Si-H bond oxidation by HO2⁻ in water (Si cluster model SiH(SiH3)2-H), 1 further explicit water, etchant at 1 mol/L, multistep oxidation
functional: ωB97M-V/SMD//B3LYP-D4
remark: this method missed its lab check; probably too high, as this functional overestimates saddles with a long O-O bond; with so few waters the separated reactants lie too high, so the etchant seems too reactive
Gibbs energy of the second transition state relative to the separated reactants (H-O forms, Si-H breaks and O-O breaks, 25 °C): 72.4 kJ/mol

Rh(211) surface under thermal ALD of Rh with [RhCl(PF3)2]2, O3 and H2 supplied in turn, doses: 10 Pa for 2 s then 100 Pa for 10 s then 100 Pa for 10 s, with 5 s purges
functional: a mean-field microkinetic model on optB88-vdW//rev-vdW-DF2 (worse than guessing on published processes)
remark: this model missed its lab check; every site acts as a step edge in the model
highest temperature of the ALD window (scanned from 50 to 400 °C): 350 °C

CF2 on hydroxylated bixbyite Y2O3(111) with 3.1 bridging OH per nm², coverage 0.52 per nm², reacted: split into CO (with O from the surface, on Y) and 2 × F (on Y), 2 C-F bonds opened
functional: HSE06-D3//r2SCAN+rVV10
remark: not checked against measurements; other products may be lower
reactive adsorption energy from the gas (negative if exothermic): -5.17 eV

the aqueous reaction H15FSi10 (SMILES F[Si]12[SiH2][SiH]3[SiH2][SiH]([SiH2][SiH]([SiH2]3)[SiH2]1)[SiH2]2) + H2O → H17FOSi10 (SMILES O[Si]1(F)[SiH2][SiH]2[SiH2][SiH]([SiH3])[SiH2][SiH]([SiH2]2)[SiH2]1), undissociated molecules at 1 mol/L in pure water, no explicit solvent
functional: ωB97M-V/SMD//B3LYP-D4
remark: checked against only a few measurements
Gibbs energy of reaction at 25 °C: -60.0 kJ/mol
electronic energy of reaction: -82.3 kJ/mol

wz-AlN with Sc on 16.7% of all cation sites, ordered into alternate cation layers along c, stress-free, Al40Sc8N48 cell
functional: r2SCAN meta-GGA
remark: the same calculation in r2SCAN+rVV10 missed its lab check
optical permittivity perpendicular to c: 4.60
optical permittivity along c: 4.75

bare C54-TiSi2(001), C atom (bonded to O and 2 C) of intact adsorbed hexafluoroacetylacetone (enol), coverage 0.64 per nm²
functional: PBEsol ΔSCF on r2SCAN+rVV10 geometries
remark: not checked against measurements; the thin slab distorts; the surface is metastable, as it has a lower form
core-level C 1s binding-energy shift (relative to C bonded to O and 2 C in gaseous Hhfac, 1.23, 1.43 and 1.54 Å from its heavy neighbours, after adding the adsorbate-free surface's work function): -4.15 eV

the gas-phase reaction GeCl2(NH2)2 → GeCl2(NH2) + NH2
functional: ωB97M(2)//PBE0-D3(BJ)
remark: not checked against measurements
bond dissociation enthalpy at 298 K: 366.4 kJ/mol

monoclinic indium gallium zinc oxide in P2/m, V_Ga-Sn_Ga associate, Ga and Zn ordered in rows, charge -1, spin 1/2, about C1 symmetry, nucleus: Sn with 5 O at 1.94 to 2.06 Å, part of the defect, 4.01 Å from the atom with the most spin
functional: r2SCAN on HSE06 geometries
remark: this charge is never the stable one; the isotropic part lacks core polarization
isotropic ¹¹⁹Sn hyperfine coupling a: 8.79 MHz
axial ¹¹⁹Sn hyperfine coupling b (A∥ = a + 2b): 0.43 MHz

single Bi atom on freestanding 1H-WS2 monolayer with two adjacent S column vacancies (four S atoms missing)
functional: rev-vdW-DF2 on r2SCAN+rVV10 geometries
remark: not checked against measurements
barrier to pass through the sheet from where it lands: 4.80 eV

amorphous InGaO_x (In/Ga = 3/1), O atom (neighbours Ga at 1.85 Å (which has 4 O), In at 2.17 Å (5 O), In at 2.23 Å (6 O), In at 2.56 Å (6 O); 2.81 Å from the defect) at interstitial H (charge -1; as H on metal; nearest metals In at 1.9 Å, In at 2.0 Å, Ga at 2.8 Å, Ga at 3.2 Å and In at 3.4 Å)
functional: r2SCAN meta-GGA
remark: not checked against measurements; a learned potential made the glass; usually not the lowest form at this charge; without the cell's charged background, about 0.2 eV higher per unit of positive charge; with the core hole its sign may differ
initial-state O 1s binding-energy shift (relative to its element's mean in the defect-free film): -0.01 eV
initial-state O 1s binding-energy shift (relative to the same atom without the defect): -0.28 eV

a-HfO2 with OH coverage of 6.7 nm⁻², F atom (bonded to W; accepting an H bond from O; one of 4 alike) of intact adsorbed WF6, coverage 0.84 per nm²
functional: HSE06 ΔSCF on r2SCAN+rVV10 geometries
remark: not checked against measurements; one small patch, and a learned potential made the glass; partly dissociated, with a bond stretched by over 18%; a bond of the surface opens
core-level F 1s binding-energy shift (relative to F bonded to W in gaseous WF6): -3.78 eV

amorphous HfO2 between W(110) electrodes with 6.2 more O per nm², model's 20 Hf atoms bonded to six O in the amorphous HfO2 in a stack
functional: PBEsol on r2SCAN geometries
remark: atoms' shifts narrowly missed their lab check; one small model of the interface; the stack has a lower, rebuilt form; the shift's zero is unsure by a few tenths of an eV; the frozen core made Hf's shifts 21% too large in test molecules
mean initial-state Hf 4f binding-energy shift (relative to the mean line 3 to 5.5 Å from the metal in the amorphous HfO2): 0.08 eV
lowest initial-state Hf 4f binding-energy shift (relative to the mean line 3 to 5.5 Å from the metal in the amorphous HfO2): -0.46 eV
highest initial-state Hf 4f binding-energy shift (relative to the mean line 3 to 5.5 Å from the metal in the amorphous HfO2): 0.79 eV

AlHF2(ads) → AlHF(ads) + F(ads) on the Mo(110) surface
functional: r2SCAN+rVV10//rev-vdW-DF2
remark: the same calculation in rev-vdW-DF2 missed its lab check
energy of the transition state relative to the gas-phase reactant: -2.22 eV

a-Al2O3 with OH coverage of 7.2 nm⁻², surface Al atom (bonded to 5 O; 1.4 Å below the surface's top heavy atom)
functional: r2SCAN on r2SCAN+rVV10 geometries
remark: one small patch, and a learned potential made the glass; the surface is metastable, as it has a lower form
Bader charge of Al (ground state): 2.50 e
Bader charge of Al (with the core hole, counting its charge): 2.95 e

aluminium nitride, Mg_Al
functional: r2SCAN meta-GGA
distance from the Mg atom to its nearest neighbour, N (charge 0): 1.99 Å
displacement of the Mg atom from the lattice site (charge 0): 0.10 Å

wet-etch step in which aqueous F⁻ breaks the Si-O bond of the SiO2 cluster model Si(OH)F2-OSiH3, 1 further explicit water, etchant at 1 mol/L, associative path
functional: ωB97M-V/SMD//B3LYP-D4
remark: this method missed its lab check; the change with temperature is unreliable; with so few waters the separated reactants lie too high, so the etchant seems too reactive
Gibbs energy barrier at 80 °C (largest rise from the reactants or any minimum reached first): 80.8 kJ/mol
log10 of the Eyring rate per bond in s⁻¹ (80 °C, 1 mol/L of etchant): 0.9

TiCl4 adsorbed on diamond(111), with one H on each top C atom, coverage 1.14 per nm², intact
functional: r2SCAN+rVV10
remark: the gap nearly closes, so it's sensitive to the cell and method
deformation energy of the surface: 0.00 eV
deformation energy of the adsorbate: 0.01 eV
interaction energy of the deformed adsorbate and surface: -0.42 eV
nonlocal dispersion term of the adsorption energy: -0.31 eV
zero-point energy change on adsorption: 0.00 eV
highest harmonic wavenumber of the adsorbate: 499 cm-1

gaseous Fe(dmbd)(CO)2⁺, doublet, cation of: dicarbonyl(2,3-dimethylbutadiene)iron
functional: B2GP-PLYP-D3(BJ)//ωB97X-D3(BJ)
remark: a ground state's spin is unsure
electronic energy of the quartet relative to the doublet: 0.47 eV

a single Mo adatom on Cu(100) under 1.5% of biaxial tension
functional: transition-state theory on PBEsol with r2SCAN+rVV10's prefactor
remark: not checked against measurements; the prefactor is assumed, and may be tenfold off
rate per path of exchange with a surface atom (25 °C): 800 s⁻¹
rate per path of exchange with a surface atom (100 °C): 66000 s⁻¹
rate per path of exchange with a surface atom (250 °C): 1e+07 s⁻¹
rate per path of exchange with a surface atom (400 °C): 1.6e+08 s⁻¹

cubic diindium trioxide, H_i-V_O associate, net spin 1 μB at charge +2 and 0 μB at charge +1, in a metastable form at charge +2
functional: r2SCAN meta-GGA
remark: one charge is never the lowest (negative U); the pair isn't bound at some charges; this method missed its lab check
transition level above valence band (+2/+1): 0.79 eV
transition level below conduction band (+2/+1): 0.87 eV

Al(C2H4)(C2H5)2 + CH4 abstraction channel of the gas-phase Al(C2H5)3 + CH3 reaction
functional: PBE0-D3(BJ)//ωB97X-D3(BJ)
remark: the same calculation in ωB97M-V missed its lab check on activation energies
activation enthalpy at 298 K (from separated reactants, doublet path): 25.3 kJ/mol

180° domain wall on (010) in ferroelectric orthorhombic Pca2_1 HfO2 with N substituted for O at the wall, with the tetragonal pattern kept and the polar layers in register, charge -1, defect at (0.25, 0.75, 0.25) of the non-polar parent's cell, 3-fold O site, one defect per 53 Å² of wall
functional: r2SCAN+rVV10
shortest bond of N (at its best place at the wall): 2.05 Å
Bader charge of N (at its best place at the wall): -1.77 e
shortest bond of N (in its preferred domain): 1.99 Å
Bader charge of N (in its preferred domain): -1.70 e

hydroxylated α-quartz SiO2(0001) with 9.7 geminal silanols per nm², after adsorption of 2.8 HCl per nm², 1.44 nm² cell
functional: r2SCAN+rVV10
highest occupied level of the slab (relative to vacuum): -8.50 eV
lowest unoccupied level of the slab (relative to vacuum): -2.36 eV

reaction ScHCp2* + H* → ScCp2* + H2* on Al/Sc-terminated Al3Sc(111)
functional: optB88-vdW//rev-vdW-DF2
remark: the same calculation in rev-vdW-DF2 missed its lab check; only an estimate, as no saddle converged
activation barrier from the separately adsorbed reactants: 1.21 eV